HSE06 ΔSCF on r2SCAN geometries predicts that an In atom (with a share of the trapped electrons; neighbours O at 2.15, 2.23, 2.24, 2.26 and 2.61 Å; nearest metal In at 3.12 Å; 4.34 Å from the defect) at interstitial H (charge -1; as a hydroxyl; nearest metals Ga at 2.5 Å, In at 2.6 Å, Zn at 2.6 Å, Zn at 3.0 Å and In at 3.1 Å) in amorphous In-Ga-Zn-O (In:Ga:Zn = 3:2:1) (remark: not checked against measurements; a learned potential made the glass; it may ionize in a larger cell; metals trap two of the electrons, and in HSE06 such forms are almost never as stable as charge +1; includes a lasting rearrangement of the glass; without the cell's charged background, about 0.2 eV higher per unit of positive charge) has a ΔEB(In 3d) with respect to the pristine-film In average of -0.36 eV.

r2SCAN ΔSCF predicts that an In atom (with a share of the trapped electrons; neighbours O at 2.13, 2.21, 2.28 and 2.31 Å; nearest metal Ga at 2.60 Å; 1.92 Å from the defect) at an O vacancy with one H 3.2 Å away (charge -1; as H on metal; the missing O was bonded to 2 In, 1 Ga and 1 Zn; the metals nearest to the vacant site are Ga at 1.5 Å, In at 1.9 Å, In at 2.1 Å, Ga at 3.7 Å and In at 3.8 Å) in amorphous In-Ga-Zn oxide (In:Ga:Zn = 4:1:1) (remark: not checked against measurements; a learned potential made the glass; it may ionize in a larger cell; metals trap two of the electrons, and in HSE06 such forms are almost never as stable as charge +1; includes a lasting rearrangement of the glass; without the cell's charged background, about 0.2 eV higher per unit of positive charge) has a ΔEB(In 3d) with respect to the pristine-film In average of -0.15 eV.

r2SCAN ΔSCF predicts that an In atom (with a share of the trapped electrons; neighbours O at 2.10, 2.14 and 2.34 Å; H at 2.43 Å; nearest metal Ga at 2.48 Å; 1.84 Å from the defect) at an O vacancy holding one H (charge -1; as H on metal; the missing O was bonded to 1 In and 2 Ga; nearest metals In at 1.8 Å, Ga at 2.0 Å, Ga at 2.2 Å, Ga at 3.3 Å and Ga at 3.5 Å) in a-In-Ga-O (cation ratio In:Ga = 1:5) (remark: not checked against measurements; a learned potential made the glass; metals trap two of the electrons, and in HSE06 such forms are almost never as stable as charge +1; without the cell's charged background, about 0.2 eV higher per unit of positive charge) has a ΔEB(In 3d) with respect to the pristine-film In average of 0.02 eV.

r2SCAN ΔSCF gives an In atom (with a share of the trapped electrons; neighbours O at 2.14, 2.24, 2.25 and 2.29 Å; nearest metal Ga at 2.77 Å; 2.11 Å from the defect) at an O vacancy holding one H (charge -1; as H on metal; the missing O was bonded to 1 In, 1 Ga and 2 Zn; nearest metals Ga at 1.7 Å, Zn at 1.9 Å, In at 2.1 Å, Zn at 2.2 Å and Zn at 3.4 Å) in amorphous InGaZnO4 (cooled at 270 K/ps) (remark: not checked against measurements; a learned potential made the glass; metals trap two of the electrons, and in HSE06 such forms are almost never as stable as charge +1; without the cell's charged background, about 0.2 eV higher per unit of positive charge) a ΔEB(In 3d) with respect to the pristine-film In average of -0.09 eV.

HSE06 ΔSCF on r2SCAN geometries predicts that an In atom (with a share of the trapped electrons; neighbours O at 2.09, 2.11, 2.16 and 2.56 Å; nearest metal In at 2.79 Å; 4.7 Å from the defect) at interstitial H (charge -1; as a hydroxyl; nearest metals Ga at 2.6 Å, In at 2.7 Å, In at 2.9 Å, In at 2.9 Å and Ga at 2.9 Å) in amorphous In-Ga oxide (In:Ga = 1:1) (remark: not checked against measurements; a learned potential made the glass; metals trap two of the electrons, and in HSE06 such forms are almost never as stable as charge +1; without the cell's charged background, about 0.2 eV higher per unit of positive charge) has a ΔEB(In 3d) with respect to the pristine-film In average of -0.33 eV.

r2SCAN ΔSCF predicts that an In atom (with a share of the trapped electrons; neighbours O at 2.13, 2.17 and 2.17 Å; nearest metal In at 2.90 Å; 3.88 Å from the defect) at interstitial H (charge -1; as a hydroxyl; nearest metals Zn at 2.6 Å, Zn at 2.7 Å, Ga at 2.7 Å, In at 2.8 Å and Ga at 2.9 Å) in amorphous In-Ga-Zn oxide (In:Ga:Zn = 1:3:2) (remark: not checked against measurements; a learned potential made the glass; metals trap two of the electrons, and in HSE06 such forms are almost never as stable as charge +1; without the cell's charged background, about 0.2 eV higher per unit of positive charge) has a ΔEB(In 3d) with respect to the pristine-film In average of -0.24 eV.

HSE06 ΔSCF on r2SCAN geometries predicts that an In atom (neighbours O at 2.09, 2.10, 2.13, 2.30 and 2.38 Å; H at 1.81 Å; nearest metal Ga at 3.00 Å; 1.81 Å from the defect) at interstitial H (charge -1; as H on metal; nearest metals In at 1.8 Å, Ga at 1.9 Å, Ga at 2.6 Å, In at 2.7 Å and Ga at 3.2 Å) in amorphous In-Ga oxide (In:Ga = 1:2) (remark: not checked against measurements; a learned potential made the glass; usually not the lowest form at this charge; without the cell's charged background, about 0.2 eV higher per unit of positive charge) has a ΔEB(In 3d) with respect to the pristine-film In average of -0.23 eV.

r2SCAN ΔSCF predicts that an In atom (neighbours O at 2.06, 2.10, 2.14, 2.24 and 2.27 Å; nearest metal Zn at 3.22 Å; 2.65 Å from the defect) at interstitial H (charge +1; as a hydroxyl; nearest metals In at 2.5 Å, Ga at 2.6 Å, In at 2.7 Å, In at 2.7 Å and In at 2.7 Å) in amorphous In-Ga-Zn-O (In:Ga:Zn = 3:1:1) (remark: not checked against measurements; a learned potential made the glass; without the cell's charged background, about 0.2 eV higher per unit of positive charge) has a ΔEB(In 3d) with respect to the pristine-film In average of 0.47 eV.

HSE06 ΔSCF predicts that an In atom (bonded to 5 O at 2.08 to 2.21 Å and 1 N at 2.27 Å; bonded to the added N; 3.4 Å into the amorphous In2O3 from the interface) at an O vacancy with added N (charge +5; 1.6 Å into the amorphous In2O3 from the interface) in a stack of amorphous In₂O₃ capped with amorphous HfO₂ (remark: atoms' shifts narrowly missed their lab check; one small model of the interface; includes a wider rearrangement of the stack; atoms move off their sites) has a core-level shift (CLS) of In 3d from its mean binding energy inside the pristine (defect-free) amorphous In₂O₃ of 0.37 eV.

HSE06 ΔSCF on r2SCAN geometries predicts that the metal atom (of those within 4 Å) whose 1s level changes most at an O vacancy (charge +2) in a-In-Zn-O (cation ratio In:Zn = 5:1) (remark: not checked against measurements; a learned potential made the glass; without the cell's charged background, about 0.2 eV higher per unit of positive charge; some sites aren't minima in HSE06; some sites include a lasting rearrangement of the glass) has a site-averaged In 3d CLS (28 In sites, site BE minus mean In BE in the defect-free film) of 0.36 eV, a minimum In 3d core-level shift (CLS) across 28 In sites, referenced to the mean In binding energy in the defect-free film of -0.12 eV, an In 3d chemical shift with respect to the average In 3d binding energy in the defect-free film, highest of 28 sites where that atom is indium of 0.90 eV, a mean In 3d binding energy of the 6 sites bound to 4 O minus that of all In atoms in the defect-free film of 0.66 eV, a mean In 3d binding energy of the 18 sites bound to 5 O minus that of all In atoms in the defect-free film of 0.31 eV and a mean In 3d binding energy of the 4 sites bound to 6 O minus that of all In atoms in the defect-free film of 0.12 eV.

LAK ΔSCF on r2SCAN geometries gives an In atom (neighbours O at 2.05, 2.07, 2.09, 2.18 and 2.42 Å; nearest metal In at 3.17 Å; 3.77 Å from the defect) at interstitial H (charge +1; as a hydroxyl; nearest metals In at 2.8 Å, Zn at 2.8 Å, In at 2.9 Å, Ga at 3.4 Å and In at 3.7 Å) in amorphous In-Ga-Zn-O (In:Ga:Zn = 10:1:1) (remark: not checked against measurements; a learned potential made the glass; includes a lasting rearrangement of the glass; without the cell's charged background, about 0.2 eV higher per unit of positive charge) a ΔEB(In 3d) with respect to the pristine-film In average of -0.08 eV.

r2SCAN ΔSCF predicts that an In atom (neighbours O at 2.03, 2.12, 2.12, 2.25, 2.35 and 2.52 Å; nearest metal In at 3.09 Å) in amorphous In-Ga-Zn-O (In:Ga:Zn = 5:1:6) (defect-free, quenched sample 7) (remark: not checked against measurements; a learned potential made the glass) has a ΔEB(In 3d) with respect to the pristine-film In average of 0.14 eV.

r2SCAN ΔSCF gives an In atom (with a share of the trapped electrons; neighbours O at 2.14, 2.16 and 2.16 Å; H at 2.01 Å; nearest metal Zn at 2.76 Å; 1.71 Å from the defect) at an O vacancy holding one H (charge -1; as H on metal; the missing O was bonded to 4 In; nearest metals In at 1.7 Å, In at 2.4 Å, In at 2.5 Å, In at 2.5 Å and Zn at 2.8 Å) in a-In-Zn-O (cation ratio In:Zn = 2:1) (remark: not checked against measurements; a learned potential made the glass; it may ionize in a larger cell; metals trap two of the electrons, and in HSE06 such forms are almost never as stable as charge +1; includes a lasting rearrangement of the glass; without the cell's charged background, about 0.2 eV higher per unit of positive charge) a ΔEB(In 3d) with respect to the pristine-film In average of -0.41 eV.

PBEsol ΔSCF on r2SCAN geometries predicts that a substitutional In impurity at the Hf site adjacent to Cu in an interstitial position (In_{Hf}–Cuᵢ) in baddeleyite-type hafnium dioxide (charge +2, atom: In with 7 O at 2.11 to 2.34 Å and 1 Cu at 2.56 Å, part of the defect) (remark: such values missed their lab check, which had only other elements) has a ΔEB(In 3d) relative to In_Hf (q = -1) of 0.85 eV.

HSE06 ΔSCF on r2SCAN geometries predicts that an In atom (neighbours O at 1.99, 2.01, 2.08 and 2.13 Å; nearest metal Ga at 3.14 Å; 2.59 Å from the defect) at interstitial H (charge +1; as a hydroxyl; nearest metals Ga at 2.5 Å, In at 2.6 Å, In at 2.9 Å, In at 3.0 Å and In at 3.1 Å) in a-In-Ga-O (cation ratio In:Ga = 3:1) (remark: not checked against measurements; a learned potential made the glass; without the cell's charged background, about 0.2 eV higher per unit of positive charge) has a ΔEB(In 3d) with respect to the pristine-film In average of 0.79 eV.

HSE06 ΔSCF on r2SCAN geometries predicts that an In atom (neighbours O at 2.06, 2.09, 2.14, 2.16 and 2.40 Å; nearest metal Zn at 3.26 Å; 3.02 Å from the defect) at interstitial H (charge +1; as a hydroxyl; nearest metals Zn at 2.6 Å, In at 2.7 Å, In at 3.0 Å, In at 3.0 Å and In at 3.0 Å) in amorphous In-Ga-Zn-O (In:Ga:Zn = 2:1:1) (remark: not checked against measurements; a learned potential made the glass; includes a lasting rearrangement of the glass; without the cell's charged background, about 0.2 eV higher per unit of positive charge) has a ΔEB(In 3d) with respect to the pristine-film In average of 0.09 eV.

LAK ΔSCF on r2SCAN geometries predicts that an In atom (with a share of the trapped electrons; neighbours O at 2.11, 2.17 and 2.20 Å; nearest metal In at 2.98 Å; 2.42 Å from the defect) at interstitial H (charge -1; as a hydroxyl; nearest metals Zn at 2.2 Å, In at 2.4 Å, In at 2.6 Å, In at 2.8 Å and Ga at 3.3 Å) in amorphous In-Ga-Zn-O (In:Ga:Zn = 2:3:1) (remark: not checked against measurements; a learned potential made the glass; metals trap two of the electrons, and in HSE06 such forms are almost never as stable as charge +1; without the cell's charged background, about 0.2 eV higher per unit of positive charge) has a ΔEB(In 3d) with respect to the pristine-film In average of -0.22 eV.

HSE06 ΔSCF gives an In atom (bonded to 4 O at 2.02 to 2.10 Å; 3.0 Å from the defect's centre; 5.4 Å into the amorphous InGa3Zn2O8 from the interface) at an O vacancy with added 2 H (charge +2; 5.9 Å into the amorphous InGa3Zn2O8 from the interface) in a stack of amorphous InGa₃Zn₂O₈ capped with amorphous HfO₂ (remark: atoms' shifts narrowly missed their lab check; one small model of the interface; includes a wider rearrangement of the stack; atoms move off their sites; the passivant doesn't stay bonded at the defect) a ΔBE (In 3d, same atom, with defect minus without) of 0.31 eV.

r2SCAN ΔSCF gives an In atom (neighbours O at 2.08, 2.10, 2.13, 2.19, 2.35 and 2.36 Å; nearest metal Ga at 3.16 Å) in amorphous In-Ga oxide (In:Ga = 2:1) (defect-free, quenched sample 4) (remark: not checked against measurements; a learned potential made the glass) a ΔEB(In 3d) with respect to the pristine-film In average of -0.25 eV.

HSE06 ΔSCF on r2SCAN geometries predicts that an In atom (with a share of the trapped electrons; neighbours O at 2.13, 2.20, 2.24, 2.39 and 2.42 Å; nearest metal Zn at 2.60 Å; 3.0 Å from the defect) at interstitial H (charge -1; as a hydroxyl; nearest metals Zn at 2.5 Å, Zn at 2.5 Å, Zn at 2.6 Å, Zn at 2.7 Å and In at 2.9 Å) in a-In-Zn-O (cation ratio In:Zn = 1:5) (remark: not checked against measurements; a learned potential made the glass; it may ionize in a larger cell; metals trap two of the electrons, and in HSE06 such forms are almost never as stable as charge +1; includes a lasting rearrangement of the glass; without the cell's charged background, about 0.2 eV higher per unit of positive charge) has a ΔEB(In 3d) with respect to the pristine-film In average of -0.74 eV.

LAK ΔSCF on r2SCAN geometries gives an In atom (neighbours O at 2.18, 2.18, 2.19, 2.21, 2.28 and 2.36 Å; nearest metal In at 3.17 Å) in amorphous In-Ga-Zn-O (In:Ga:Zn = 5:1:3) (defect-free, quenched sample 6) (remark: not checked against measurements; a learned potential made the glass) a ΔEB(In 3d) with respect to the pristine-film In average of 0.11 eV.

HSE06 ΔSCF on r2SCAN geometries gives a metal with a share of the trapped electrons at interstitial H (charge -1; with two electrons trapped on metals) in amorphous In-Ga-Zn-O (In:Ga:Zn = 1:4:1) (remark: not checked against measurements; a learned potential made the glass; without the cell's charged background, about 0.2 eV higher per unit of positive charge; some sites may ionize in a larger cell; some sites aren't minima in HSE06; most sites include a lasting rearrangement of the glass; most sites are probably less stable than at charge +1) a site-averaged In 3d CLS (33 In sites, site BE minus mean In BE in the defect-free film) of -0.57 eV, a minimum In 3d core-level shift (CLS) across 33 In sites, referenced to the mean In binding energy in the defect-free film of -0.99 eV, an In 3d chemical shift with respect to the average In 3d binding energy in the defect-free film, highest of 33 sites where that atom is indium of -0.08 eV, a mean In 3d binding energy of the 9 sites bound to 3 O minus that of all In atoms in the defect-free film of -0.48 eV, a mean In 3d binding energy of the 16 sites bound to 4 O minus that of all In atoms in the defect-free film of -0.60 eV and a mean In 3d binding energy of the 8 sites bound to 5 O minus that of all In atoms in the defect-free film of -0.60 eV.

PBEsol ΔSCF on HSE06 geometries predicts that an In atom (bonded to 4 O at 2.15 to 2.27 Å and 1 In at 2.82 Å; 2.2 Å from the defect's centre; 1.3 Å into the bixbyite In2O3 from the interface) at an O vacancy (charge 0; 0.1 Å into the amorphous Al2O3 from the interface) in a stack of In₂O₃(001) (bixbyite, Ia-3) with an amorphous Al₂O₃ overlayer (remark: atoms' shifts narrowly missed their lab check; one small model of the interface; includes a wider rearrangement of the stack) has a core-level In 3d binding-energy shift (relative to the mean line inside the bixbyite In2O3 without the defect) of -0.02 eV, an initial-state part of the In 3d shift (relative to the mean line inside the bixbyite In2O3 without the defect) of 0.44 eV and a final-state (screening) part of the In 3d shift (relative to the mean line inside the bixbyite In2O3 without the defect) of -0.46 eV.

r2SCAN ΔSCF gives a metal with a share of the trapped electrons at an O vacancy (charge 0) in amorphous In-Ga-Zn-O (In:Ga:Zn = 3:1:2) (remark: not checked against measurements; a learned potential made the glass; some sites may ionize in a larger cell; some sites include a lasting rearrangement of the glass) a mean In 3d binding energy of the 11 sites bound to 5 O minus that of all In atoms in the defect-free film of -0.31 eV.